Computed values

According to GGA-PBEsol, Mg8SSe7 (#156) has a CBM effective mass of 0.20 m_0.

At the BEEF-vdW level, La2Mn3ZnGe4 (#115) shows an electronic density of states near the Fermi level (within about 0.2 eV) of 0.639 states/eV per atom, a spin polarization near the Fermi level of -40.36 % and a maximum atom-resolved spin moment of 3.238 Bohr magnetons.

At the GGA-PBEsol level, Ta2Mn4GeSi (#123) (in the unit cell of V2Mn4GeSi) shows a second-order elastic constant C33 of 646.6 GPa, a second-order elastic constant C44 of 140.0 GPa, a νH of 0.325, a vL (polycrystal) of 6.862 km/s, an isotropic aggregate VS of 3.497 km/s and a θD^el of 519.5 K.

At the HSE level, Pt5Ni2 (#139) (uniaxially strained by +1% along [110]) (remark: doubtful: the cells may be in different spin or electronic states, so their differences needn't come from the stated change) shows a net magnetic moment μ of 0.6 μB/atom.